We ran r2SCAN on hexagonal MgCdZnS₃ in P6₃mc, #186 (remark: without LO-TO splitting) and found that its highest phonon wavenumber at q = 0 (without LO–TO splitting) is 400 cm⁻¹. When orthorhombic YCoAl₂ in Cmcm, #63 is calculated with HISS (remark: without LO-TO splitting), the highest phonon wavenumber at q = 0 (without LO–TO splitting) is 352 cm⁻¹. We ran HSE06 on monoclinic Cd₂HgSeTe₂ in Cm, #8 (remark: without LO-TO splitting) and found that its highest phonon wavenumber at q = 0 (without LO–TO splitting) is 172 cm⁻¹. We ran PBEsol on orthorhombic Mg₃HgO₄ in Imm2, #44 (remark: without LO-TO splitting) and found that its highest phonon wavenumber at q = 0 (without LO–TO splitting) is 587 cm⁻¹. When wurtzite-stannite Cu₂CdSiSe₄ ([100], [001] shear strain component = +4.5%) is calculated with r2SCAN (remark: without LO-TO splitting), the highest phonon wavenumber at q = 0 (without LO–TO splitting) is 413 cm⁻¹. We ran PET-OMat-S (machine-learned potential) on Ga2AlBSb4 in P3m1 (remark: without LO-TO splitting) and found that its highest phonon wavenumber at q = 0 (without LO–TO splitting) is 500 cm⁻¹. We ran PET-MAD-S 1.6 (machine-learned potential) on NaCaLaBr6 in P3 (remark: without LO-TO splitting) and found that its highest phonon wavenumber at q = 0 (without LO–TO splitting) is 155 cm⁻¹. When cubic Sc₄Sb₃Se in Pm3̄m, #221 is calculated with LDA (remark: without LO-TO splitting), the highest phonon wavenumber at q = 0 (without LO–TO splitting) is 252 cm⁻¹. When C15 Laves phase TaV₂ (-1.6% (111) biaxial strain) is calculated with HSE06 (remark: without LO-TO splitting), the highest phonon wavenumber at q = 0 (without LO–TO splitting) is 339 cm⁻¹. When monoclinic CuAg₂C₃N₃S₃ in Cm, #8 (+3.6% (001) biaxial strain) is calculated with PBEsol (remark: without LO-TO splitting), the highest phonon wavenumber at q = 0 (without LO–TO splitting) is 2162 cm⁻¹. We ran PBEsol on monoclinic In₃BAsSb₃ in Pm, #6 (remark: without LO-TO splitting) and found that its highest phonon wavenumber at q = 0 (without LO–TO splitting) is 453 cm⁻¹. We ran HSE06 on hexagonal CuAl in P6/mmm, #191 (fixed NiAl cell) (remark: without LO-TO splitting) and found that its highest phonon wavenumber at q = 0 (without LO–TO splitting) is 432 cm⁻¹. We ran PET-OMat-S (machine-learned potential) on hexagonal Hf₂SiO in P6₃/mmc, #194 (remark: without LO-TO splitting) and found that its highest phonon wavenumber at q = 0 (without LO–TO splitting) is 415 cm⁻¹. We ran r2SCAN on rhombohedral Ga₂In₂AlN₅ in R3̄m, #166 (remark: without LO-TO splitting) and found that its highest phonon wavenumber at q = 0 (without LO–TO splitting) is 686 cm⁻¹. We ran PBEsol on In2Al3As2Sb3 in Imm2 (remark: without LO-TO splitting) and found that its highest phonon wavenumber at q = 0 (without LO–TO splitting) is 336 cm⁻¹. We ran r2SCAN on trigonal K₂CuIrH₆ in P3̄m1, #164 (-0.5% (0001) biaxial strain) (remark: without LO-TO splitting) and found that its highest phonon wavenumber at q = 0 (without LO–TO splitting) is 1972 cm⁻¹. We ran r2SCAN on orthorhombic PbZnS₂ in Pmn2₁, #31 (remark: without LO-TO splitting) and found that its highest phonon wavenumber at q = 0 (without LO–TO splitting) is 335 cm⁻¹. When tetragonal CoRh₄Al₅ in P4/m, #83 is calculated with PBEsol (remark: without LO-TO splitting), the highest phonon wavenumber at q = 0 (without LO–TO splitting) is 392 cm⁻¹. We ran PET-OMat-S (machine-learned potential) on tetragonal SrCr₂C₂ in I4/mmm, #139 ((001) biaxial strain, ε∥ = +1%, ε⊥ = 0) (remark: without LO-TO splitting) and found that its highest phonon wavenumber at q = 0 (without LO–TO splitting) is 578 cm⁻¹. We ran LDA on orthorhombic MgInNO in Pmc2₁, #26 (remark: without LO-TO splitting) and found that its highest phonon wavenumber at q = 0 (without LO–TO splitting) is 598 cm⁻¹. We ran PET-OMAD-S+D3(BJ) (machine-learned potential) on orthorhombic HI in Cmc2₁, #36 (at 1 GPa) (remark: without LO-TO splitting) and found that its highest phonon wavenumber at q = 0 (without LO–TO splitting) is 1235 cm⁻¹. We ran AM05 on PdTe2 in P-3m1 (remark: without LO-TO splitting) and found that its highest phonon wavenumber at q = 0 (without LO–TO splitting) is 180 cm⁻¹. We ran rVV10 on trigonal TaMoSe₂Te₂ in P3m1, #156 (-1.6% (0001) biaxial strain) (remark: without LO-TO splitting) and found that its highest phonon wavenumber at q = 0 (without LO–TO splitting) is 297 cm⁻¹. We ran PBEsol on cubic HfZr₃P₄ in Pm3̄m, #221 (remark: without LO-TO splitting) and found that its highest phonon wavenumber at q = 0 (without LO–TO splitting) is 353 cm⁻¹.